Formula  Functional  Remark  log10[k∞(200 °C)/s⁻¹]  log10[k∞(300 °C)/s⁻¹]  log10[k∞(400 °C)/s⁻¹]
gas-phase reaction Ti(NMe2)3(NiPr2) → Ti(NHiPr)(NMe2)3 + propene  transition-state theory on r2SCAN-D4//PBE0-D3(BJ)  not checked against measurements  -16.5  -11.3  -7.6